We ran r²SCAN on r²SCAN+rVV10 geometries on a C atom (in a molecule with no bond to the surface; bonded to 3 H and N; one of 6 alike) of intact adsorbed HfCp(NMe2)3 on α-cristobalite SiO2(101) with 2.4 OSiMe3 and 2.4 OH per nm² (coverage 0.61 per nm²) (remark: one of several forms of this termination) and found that its ground-state q_Bader(C) is 0.41 e, its Bader charge on core-ionised C, counting the hole's positive charge is -0.73 e, its Bader electrons gained by the adsorbate upon core-hole creation (overestimates the charge transfer) is 0.04 and its CLS_max − CLS_min for C 1s over like atoms (initial state) is 0.23 eV. When a C atom (in C4H12NSi; bonded to 2 H, N and C; one of 2 alike) of the adsorbed product of the step SiH2(NEt2)2 → SiH2(NEt2)* + NEt2* on bare Ge(100) in the p(2×2) buckled-dimer reconstruction (adsorption density 0.78 nm⁻²) is calculated with r²SCAN on r²SCAN+rVV10 geometries (remark: the product may have lower forms), the ground-state q_Bader(C) is 0.39 e, the Bader charge on core-ionised C, counting the hole's positive charge is -0.76 e and the Bader electrons gained by the adsorbate upon core-hole creation (overestimates the charge transfer) is 0.24.